Computed values

HSE06 hybrid DFT gives substitutional sodium on the indium site (Na_In) in bixbyite indium oxide (charge -1, spin 1/2, on the In site with 6 O at a mean 2.18 Å, about C1 symmetry, nucleus: In with 6 O at 2.15 to 2.22 Å, 4.54 Å from the atom with the most spin) (remark: this charge is never the stable one; the isotropic part lacks core polarization) a ¹¹⁵In isotropic hyperfine constant of -29.9 MHz and a ¹¹⁵In dipolar hyperfine coupling T (A∥ = A_iso + 2T) of 1.18 MHz.
HSE06 hybrid DFT gives the magnesium-oxygen pair (Mg_Zn–Oᵢ) in InGaZnO₄ (IGZO) [P2/m] (Ga and Zn ordered in rows, charge +1, spin 1/2, about Cs symmetry, nucleus: In with 5 O at 2.07 to 2.20 Å, 2.59 Å from the atom with the most spin) (remark: the isotropic part lacks core polarization) a ¹¹⁵In isotropic hyperfine constant of -13.6 MHz and a ¹¹⁵In dipolar hyperfine coupling T (A∥ = A_iso + 2T) of -1.56 MHz.